Computed values

Calculations on Ga2S3 (Imm2) with DFT-PBEsol yield a θ_D from elastic constants of 303.6 K.
Calculations on Y2RuMg (P4/mmm) with DFT-HSE06 yield a θ_D from elastic constants of 286.0 K.
Calculations on HfZr2Ni (P4/mmm) with DFT-PBEsol yield a θ_D from elastic constants of 293.2 K.
With DFT-PBEsol, we obtain for Ni2AgGe (P4/mmm) a θ_D from elastic constants of 286.1 K.